At the r2SCAN on HSE06 geometries level, the Cu-N pair (Cu_i–N_O) in quartz (SiO2) in #154 (charge +2, spin 1, about C1 symmetry, nucleus: O with 2 Si at 1.66 to 1.67 Å and 1 Cu at 2.21 Å, 3.33 Å from the atom with the most spin) (remark: in a test radical the isotropic part was over 25% off the all-electron value) shows an isotropic ¹⁷O hyperfine coupling a of -17.4 MHz and an axial ¹⁷O hyperfine coupling b (A∥ = a + 2b) of -5.76 MHz.
According to PBEsol on HSE06 geometries, As incorporated on the Hf sublattice in monoclinic HfO2 (charge 0, spin 1/2, about C1 symmetry, nucleus: O with 1 As at 1.80 Å and 2 Hf at 2.16 to 2.21 Å, 1.8 Å from the atom with the most spin) (remark: this charge is never the stable one) has an isotropic ¹⁷O hyperfine coupling a of -38.8 MHz, an axial ¹⁷O hyperfine coupling b (A∥ = a + 2b) of -14.8 MHz, a quadrupole coupling eQVzz/h of ¹⁷O of -6.57 MHz and a net spin on the atom (in its Voronoi cell) of 0.090 electrons.